According to MS-PBEl, PdAuNiSn2 (space group P3m1) (+0.5% biaxial strain in the (10-10) plane) has a density of states N(E) averaged over approximately EF ± 0.2 eV of 0.396 states/eV per atom.

According to PBEsol, CuAuSrGe2 (space group I-4m2) has a density of states N(E) averaged over approximately EF ± 0.2 eV of 0.314 states/eV per atom, a ħω_p (directional average) of 5.678 eV, an intraband plasma frequency ωp (E ∥ ab) of 5.073 eV, a c-axis Drude plasma frequency of 6.727 eV, a ρ0λ averaged over transport directions of 13.76 10⁻¹⁶ Ω m² and a ρλ figure of merit for basal-plane transport of 16.33 10⁻¹⁶ Ω m².

According to LDA, ZrC2 (space group P6/mmm) (on the lattice of ZrB2) has a density of states N(E) averaged over approximately EF ± 0.2 eV of 0.307 states/eV per atom and a Fermi velocity averaged over the Fermi surface of 8.343 10⁵ m/s.

According to vdW-DF3-opt1, Ti3In (space group I4/mmm) has a density of states N(E) averaged over approximately EF ± 0.2 eV of 0.961 states/eV per atom, a Fermi velocity averaged over the Fermi surface of 2.412 10⁵ m/s and a ΔE relative to Pm-3m of -2.52 meV per atom.